DFT results

With PET-OMat-S (machine-learned potential), we obtain for NbVFe in Imma ((010) biaxial strain, ε = +2.4%) a lowest optical phonon frequency at Γ (imaginary shown as negative) of 100.9 cm-1. Calculations on KInO2 in P6_3/mmc (+2% (11-20) biaxial strain, out-of-plane dimension fixed) with LDA yield a lowest optical phonon frequency at Γ (imaginary shown as negative) of 52.91 cm-1.